Sc2O2S (space group #194), neutral O vacancy, 30-atom cell, from the pure elements by PBEsol => ΔEf 5.90 eV
InAlO3(10-10) slab (space group #194), 8.5 Å film by MACE-MPA-0+D3(BJ) (machine-learned potential) => surface energy 1.22 J m-2